Simulation summary

r2SCAN gives monoclinic La4 O12 Si2 Y1 (space group Cm) (remark: doubtful: the cell and its end members may not have kept one structure) a mixing enthalpy with respect to C2/m Y5Si2O12 and C2/m La5Si2O12 of 3.691 meV atom⁻¹.